Simulation summary

formula; space group; case; functional; remark; result
bcc Nb; -; -3% [001] uniaxial strain; GFN1-xTB (tight binding); -; "E(ε) − E(0) 4.022 meV/atom; uniaxial tensile stress (negative in compression) -2.526 GPa"
B2 PdMn; -; (001)-plane biaxial strain: +2.4%, cell clamped out of plane; PBEsol; "not the ground state; doubtful"; E(ε) − E(0) 12.79 meV/atom
HfV3O6; R-3; -1.6% biaxial strain in the (0001) plane; PBEsol; -; "E(ε) − E(0) 5.429 meV/atom; ⟨σ∥⟩ (tension positive) -4.422 GPa"
HfCu₂SSe₂; C2/m, No. 12; -1.2% [010] uniaxial strain; r2SCAN; -; "E(ε) − E(0) 0.981 meV/atom; uniaxial tensile stress (negative in compression) -1.216 GPa"
Co₅Mo; Cmmm, No. 65; (100)-plane biaxial strain: +3%, cell clamped out of plane; r2SCAN; doubtful; E(ε) − E(0) 20.72 meV/atom
Ir7RhNi2; P3m1; -3% uniaxial strain along [0001]; PBEsol; -; "E(ε) − E(0) 16.57 meV/atom; uniaxial tensile stress (negative in compression) -13.80 GPa"
Ag₂BaSiSe₂Te₂; Fmm2, No. 42; +1% [001] uniaxial strain; PBEsol; -; "E(ε) − E(0) 0.177 meV/atom; uniaxial tensile stress (negative in compression) 0.226 GPa"
brownmillerite Fe₂Sr₂O₅; Pbcm, No. 57; +1.6% [010] uniaxial strain; rigid-ion Morse (force field); doubtful: it relaxed to a cell whose proportions differ from the given one's by over 8%; "E(ε) − E(0) 1.066 meV/atom; uniaxial tensile stress (negative in compression) 1.630 GPa"
AlCd₄Hf₅; P4/mmm, No. 123; (001) biaxial strain, ε = +0.5%; PET-MAD-S 1.6 (machine-learned potential); -; "E(ε) − E(0) 0.538 meV/atom; ⟨σ∥⟩ (tension positive) 0.855 GPa"
Rb2LiCdF6; Fm-3m; -0.5% biaxial strain in the (001) plane; PET-MAD-S 1.6 (machine-learned potential); -; "E(ε) − E(0) 0.164 meV/atom; ⟨σ∥⟩ (tension positive) -0.328 GPa"
In5Ga3Se8; P3m1; +1% uniaxial strain along [11-20]; r2SCAN+D3(BJ); -; "E(ε) − E(0) 0.589 meV/atom; uniaxial tensile stress (negative in compression) 0.686 GPa"
TaP; I4₁md, No. 109; +2% [001] uniaxial strain; PBEsol; -; "E(ε) − E(0) 4.102 meV/atom; uniaxial tensile stress (negative in compression) 4.155 GPa"